- cubic CsKSe (space group F-43m), (110) face, t_film = 5.7 Å: revTPSS (remark: doubtful: it includes the strain energy of another functional's geometry) specific surface energy 0.13 J/m²
- tetragonal copper(II) oxide (space group P42/mmc), (101) face, t_film = 10.2 Å: PBE specific surface energy 0.58 J/m²
- Al2PSb (space group R3m), (11-20) surface, 8.2 Å film: MACE-MPA-0 (machine-learned potential) specific surface energy 0.51 J/m²
- tetragonal Rb5Sr2Bi3 (space group I4/mmm), (100) face, t_film = 8.8 Å: MS2 (remark: doubtful: it includes the strain energy of another functional's geometry) specific surface energy 0.32 J/m²